Calculated properties

Compound & Symmetry & Case & Method & Remark & Result \\
\hline
aqueous conversion of [Ba(C2H3O2)(H2O)8]⁺ (tricapped trigonal prismatic, singlet, ligand bound by 1 carboxyl O) to [Ba(C2H3O2)(H2O)6]⁺ (dodecahedral, singlet, ligand bound by 2 carboxyl O) & - & balanced by liquid water; ligand, in any protonation state: acetate & PBE0-D3(BJ)/SMD//B3LYP-D4 with no outer waters & not checked against measurements & standard free energy change ΔG° at 25 °C -13.8 kJ mol⁻¹ \\
Nb & Im-3m & K migration by the vacancy mechanism, on Nb's site, paired with a vacancy of Nb & RPBE on r²SCAN geometries & not checked against measurements & migration energy for three-dimensional diffusion 1.34 eV; peak energy of the highest impurity–vacancy exchange step, measured from the most strongly bound impurity–vacancy pair 1.34 eV; vacancy–solute binding energy, positive for attraction 1.47 eV \\
RuSi & Pm-3m & W migration by the vacancy mechanism, on Ru's site, paired with a vacancy of Ru & PBEsol on r²SCAN geometries & the same calculation in r2SCAN missed its lab check; may not be converged with the cell's size & diffusion activation energy at constant vacancy concentration 3.75 eV \\
a shorted capacitor of wurtzite AlN (0001) between Ti-ended TiN(111) electrodes & - & 8 cation planes thick, rock-salt TiN strained to fit the film, abrupt single-domain model, with 1/3 N removed for each outermost cation at its top interface, polarized toward the top interface & r²SCAN+rVV10 & not checked against measurements; sensitive to spin; sensitive to spin in the reference capacitor & shift in the top-electrode electron injection barrier, referenced to the stoichiometric interface -0.59 eV \\